Calculated properties

We ran rSCAN on MgFeIrSn [F-43m] and found that its magnetization M is 0.58 μB per atom.

We ran DFT-PBEsol on Hf4Fe3Pt [Pmmm] (magnetic moments reversed on every other (100) plane) and found that its magnetization M is 0.00 μB per atom.